Calculations on an F atom (bonded to Mo, and to Hf of the surface; accepting an H bond from O; F-Mo 2.01 Å, F-surface Hf 2.40 Å) of intact adsorbed MoF6 on hydroxylated m-HfO2(-111) with 2.3 terminal OH, 2.3 bridging OH and 2.3 H2O per nm² (θ = 0.76 nm⁻²) with PBEsol ΔSCF on r²SCAN+rVV10 geometries (remark: not checked against measurements; a bond of the surface opens) yield a core-level F 1s binding-energy shift (relative to F bonded to Mo in gaseous MoF6) of -3.08 eV.